| formula | case | theory | Ta–C separation for the bond that undergoes scission in the reaction [Å] | Mayer bond order of the Ta–C bond broken in the reaction | Si–Cl separation for the bond that undergoes scission in the reaction [Å] | Mayer bond order of the Si–Cl bond broken in the reaction | r_Ta–Cl (bond formed during the reaction) [Å] | Mayer bond order for the tantalum–chlorine bond established in the course of the reaction |
|---|---|---|---|---|---|---|---|---|
| the reactant complex of the gas-phase ligand exchange Ta(CH3)3Cl2 + SiCl(CH3)3 → Ta(CH3)2Cl3 + Si(CH3)4 | singlet | ωB97X-D3(BJ) | 2.15 | 1.11 | 2.09 | 1.00 | 3.48 | 0.11 |